Calculated properties

1. bare (110) surface of In0.5Ga0.5As, etch step *AsH + HF(g) → F (on 1 In) + *AsH-H (HF splitting its H-F bond; once the site has reacted with 1 HF), 1.46 nm² cell: r2SCAN+rVV10 (remark: the alloy is an ordered stand-in; the saddle covers only a later part of the step) As-H distance at the transition state (a bond that the reaction forms) 1.64 Å, F-H distance at the transition state (a bond that the reaction breaks) 1.37 Å, lower bound on the transition state's imaginary frequency 258 cm-1